Calculated properties

According to DFT-PBEsol, NbTaMgO<sub>6</sub> (1 0 0) (P-42<sub>1</sub>m) (4.7 Å film) has a mean nearest-neighbour (NN) spacing of 1.875 Å, a film thickness (nucleus to nucleus) of 4.428 Å and a shortest nearest-neighbor distance of 1.792 Å.